First-principles data

## MgCd4O5 in I4/mmm, (110) surface, 9.3 Å film
HISS results
remark: doubtful: this k-mesh is coarse for a metal
electron affinity χ: 3.57 eV

## Zr$_{4}$CSb$_{2}$As, slab model of the (11$\bar{2}$0) surface, about 7 Å thick
HSE03 results
work function φ: 3.98 eV

## ScB4 in P4/mbm
v2-sregTM results
D(E) averaged from about 0.4 eV below to about 0.4 eV above E$_{F}$: 0.129 states/eV per atom

## Rb$_{2}$Co$_{2}$NiS$_{4}$ in Fmmm
SevenNet-l3i5 (machine-learned potential) results
remark: doubtful: it relaxed to a cell whose proportions differ from the given one's by over 8%
atomic volume: 24.0 Å³/atom